Calculated properties

SevenNet-l3i5 (machine-learned potential) predicts that the cesium potassium oxide CsKO₂ [C2/c] has a G_H of 8.46 GPa, a Hill-averaged Young's modulus of 22.68 GPa, a ν_H of 0.341, an aggregate compressional wave velocity V_P of 3.132 km s⁻¹, a S-wave velocity of the polycrystalline material of 1.539 km s⁻¹ and a Debye temperature from elastic constants of 179.1 K.
HSE12s predicts that the hafnium zirconium vanadium selenide HfZrVSe₆ [R3] (fixed HfZrVS₆ cell) has a theoretical energy band gap of 0.0 eV.
HSE12 predicts that Mg2Al2S3Te2 [P-3m1] has a theoretical minimum direct band gap of 4.030 eV.
HSE06+D3 predicts that S₂Se₃TeW₃ [Cm] (+6.75% [100]/[010] shear strain) has a theoretical energy band gap of 1.4 eV.
PBEsol gives the Hf-Nb-Ag compound HfNbAg [I4mm] (remark: without LO-TO splitting) a highest phonon wavenumber at q = 0 (without LO–TO splitting) of 195 1/cm.
PET-OMat-S (machine-learned potential) predicts that the hafnium zirconium germanide Hf₂ZrGe₂ [P4/mbm] (fixed Hf₂VGe₂ cell) has a B_0 of 191 GPa.
GW (G₀W₀@r2SCAN) gives Li7TaO6 [R3] (-0.5% biaxial strain in the (10-10) plane) a theoretical minimum direct band gap of 7.309 eV.
r2SCAN gives ScNbRuIn [P4mm] (+0.8% uniaxial strain along [100]) a c of 7.836 Å, a mass per unit volume of 7.827 g/cc, an average nearest-neighbor distance ⟨d_NN⟩ of 2.807 Å, a shortest Nb–neighbor distance in the first coordination shell of 2.687 Å, a maximum first-shell bond length around niobium of 2.687 Å and an average transverse strain of -0.232 %.
HSE06 gives a sheet of BiGeSbTe₄ (remark: doubtful) a VBM depth below vacuum of 5.5 eV.
PBEsol predicts that cubic perovskite CdCl₃Cs (remark: without LO-TO splitting) has a highest phonon wavenumber at q = 0 (without LO–TO splitting) of 236 1/cm.
PBEsol predicts that the Ce-Au-Sn compound CeAu₂Sn₂ [I4/mmm] has a mass per unit volume of 10.89 g/cc, an average nearest-neighbor distance ⟨d_NN⟩ of 2.866 Å, an a-axis lattice constant of 4.614 Å, a c of 11.05 Å and an average Sn-site bond length (5 nearest neighbors) of 2.703 Å.
rev-vdW-DF2 gives TiSn3SSe7 [Pm] (-1.6% biaxial strain in the (001) plane) an average volume per atom of 25 A^3/atom.
PBEsol gives NaCl-type ScSe a DOS within ~0.2 eV of E_F of 0.591 states/eV per atom and an average band velocity magnitude at E_F of 6.713 10⁵ m/s.
r2SCAN predicts that KLiNb2S6 [R3] (+3% biaxial strain in the (10-10) plane) has a c of 23.93 Å, a mass per unit volume of 2.590 g/cc, an average nearest-neighbor distance ⟨d_NN⟩ of 2.454 Å, a shortest K–neighbor distance in the first coordination shell of 3.314 Å, a maximum first-shell bond length around potassium of 3.376 Å and a strain along the (101̄0) plane normal of -1.105 %.
PBEsol gives the titanium silicide Ti₂Si [Cmcm] (fixed Ti₂Ga cell) a DOS within ~0.2 eV of E_F of 0.933 states/eV per atom.
HSE06 gives VTaS4 [P2/c] (remark: doubtful: a missing or small moment may come from starting with too little spin, or none) a theoretical energy band gap of 0.0 eV.
PBEsol+D3(BJ) gives the rubidium sodium gold phosphide Rb₃NaAu₂P₂ [Pm] a CBM effective mass of 0.35 mₑ.
TASK predicts that Al₃Ga₅S₃Se₅ [P3m1] (1.5 GPa) has a CBM effective mass of 0.75 mₑ.
TM gives the niobium tin platinum sulfide NbSnPtS₆ [P3m1] (4 GPa) a DOS within ~0.2 eV of E_F of 0.264 states/eV per atom.
PBEsol gives the Sc-Cu compound Sc₃Cu₄ [I4/mmm] ((001) biaxial strain, ε = -1.6%) an average volume per atom of 16 A^3/atom.
vdW-DF-cx+U predicts that Gd3AlO [P-4m2] (at 3 GPa) has a DOS within ~0.4 eV of E_F of 0.490 states/eV per atom and a largest local spin magnetic moment μ_spin of 6.974 μ_B.
SevenNet-l3i5 (machine-learned potential) gives the lanthanum silver oxide LaAg₇O₁₂ [Im3̄] an average volume per atom of 13 A^3/atom.
MS-B86bl predicts that Li4MnPd5 [P4/mmm] (remark: not the ground state; doubtful: it includes the strain energy of another functional's geometry) has a formation energy of -0.4 eV per atom.
r2SCAN+D3(BJ) predicts that In₃ScSe₄Te₂ [Cm] has a theoretical energy band gap of 0.2 eV.
MACE-MPA-0 (machine-learned potential) predicts that the hafnium titanium silicide HfTiSi [P4/nmm] (remark: without LO-TO splitting) has a highest phonon wavenumber at q = 0 (without LO–TO splitting) of 335 1/cm.
r2SCAN predicts that the Ru-Pt compound Ru₃Pt₅ [Cmmm] (fixed Ru₃Ni₅ cell) has a DOS within ~0.2 eV of E_F of 0.885 states/eV per atom.
SCAN gives the Ta-Ti compound TaTi [P4/nmm] an average volume per atom of 17 A^3/atom.
r2SCAN gives the Mn-Ru-Pd compound Mn₈Ru₃Pd [P4/mmm] (remark: doubtful: it relaxed to a cell whose proportions differ from the given one's by over 8%; without LO-TO splitting) a highest phonon wavenumber at q = 0 (without LO–TO splitting) of 235 1/cm.
r2SCANh gives Li3NbS2Se2 [Cmm2] (+1.6% biaxial strain in the (100) plane, other dimensions held) a theoretical energy band gap of 3.4 eV.
r2SCAN+D3(BJ) predicts that Ge2S3H2 [R-3] (-0.75% biaxial strain in the (0001) plane) has an E_strain of 0.217 meV per atom and a mean in-plane normal stress in the tension-positive convention of -0.135 GPa.
AM05 predicts that Hg₅Se₄Te [R3m] ((0001) biaxial strain, ε = -1.5%) has an E_strain of 3.193 meV per atom and a mean in-plane normal stress in the tension-positive convention of -1.137 GPa.
HSE06 predicts that the Co-Pt-Ni compound Co₄PtNi [Pmm2] has a DOS within ~0.2 eV of E_F of 0.259 states/eV per atom, a spin polarization near E_F of -22.01 % and a largest local spin magnetic moment μ_spin of 2.299 μ_B.